Computed values

| Compound | Space group | System | Functional | Remark | Result |
|---|---|---|---|---|---|
| H2CoO2 | P-3m1 | +1.6% biaxial strain in the (0001) plane | optB88-vdW | doubtful: the average over energy may be far from the value at the Fermi level itself, and can even change the other way | DOS within ~0.2 eV of EF 1.054 states/eV per atom |
| Ti2Ni2GeSi3 | Pm | +1% uniaxial strain along [100] | DFT (PBE) | - | DOS within ~0.2 eV of EF 0.624 states/eV per atom; strain energy per atom 0.620 meV/atom; axial stress under uniaxial loading (tensile positive) 1.636 GPa |